First-principles data

PBEsol run on CaYRh₂ in P4/mmm, neutral missing Rh atom, 32-atom cell finished: N(E) within ~0.4 eV of EF = 0.430 states/eV per atom
SevenNet-0 (machine-learned potential) run on Cs₂AuBi in Cmcm, neutral missing Cs atom, 32-atom cell, from the pure elements finished: formation energy = 0.69 eV
HSE06 run on Ba₇CaPb₁₆ in Pm finished: ΔH_mix relative to BaPb₂ (Pnma) and CaPb₂ (Pnma) = 0.858 meV per atom
LDA run on B₂TeSeS₂ in P1̄ finished: hole effective mass (harmonic mean over directions) = 0.464 m0
LDA run on Y₃Si in Pnma finished: N(E) within ~0.4 eV of EF = 1.274 states/eV per atom
optPBE-vdW run on Sc₂IrCo₃ in R3̄m, neutral missing Sc atom, 24-atom cell finished: N(E) within ~0.4 eV of EF = 1.226 states/eV per atom, spin polarization P close to the Fermi level = -30.57 %, cell spin magnetic moment = 7.654 μ_B, maximum spin magnetic moment on a single atom = 0.742 μ_B
HSE06 run on BaSb₂P in C2/m, neutral Sb antisite on the P site, 32-atom cell finished: calculated maximum gap around the Fermi energy = 0.327 eV, calculated energy gap between occupied and unoccupied states = 0.327 eV
HSE06 run on Ti₂GaC MAX phase in P6₃/mmc, substitutional Cu impurity at the Ga site, 25% Cu finished: N(E) within ~0.4 eV of EF = 0.360 states/eV per atom
r2SCAN run on Hf₄InC₂Sb(112̄0) slab in P6̄m2, 8.3 Å film (remark: doubtful) finished: N(E) within ~0.2 eV of EF = 0.478 states/eV per atom
HSE06 run on In₂Al₅P₃Sb₄ in R3m, substitutional S impurity at the P site (next to 1 Al and 3 In), 11.1% S finished: calculated maximum gap around the Fermi energy = 0.211 eV, calculated energy gap between occupied and unoccupied states = 0.000 eV
r2SCAN+rVV10 run on Ni₄AuGa₃ in P4/mmm, neutral Au antisite on the Ga site (site 1 of 3), 32-atom cell finished: N(E) within ~0.4 eV of EF = 0.465 states/eV per atom
r2SCAN run on TaMoNiAl in F4̄3m finished: N(E) within ~0.2 eV of EF = 0.330 states/eV per atom, mean Fermi velocity ⟨vF⟩ = 2.257 10⁵ m/s
rev-vdW-DF2 run on FePt₂Ni, (100) film, about 9 Å thick finished: net magnetization = 1.10 Bohr magnetons per atom
PBEsol run on Ca6Pd2Ge in P-62m, (10-10) surface, 6.7 Å film finished: calculated band-gap energy = 0.00 eV
HSE06 run on Pt₂Cu₅ in C2/c (remark: doubtful: it includes the strain energy of another functional's geometry) finished: enthalpy of formation = -0.14 eV atom⁻¹
PBEsol run on rutile WO₂, substitutional S impurity at the O site, 12.5% S (remark: doubtful: the cells may differ in a second way, such as a distortion that only some of them made, so their differences needn't come from the stated change) finished: N(E) within ~0.4 eV of EF = 0.318 states/eV per atom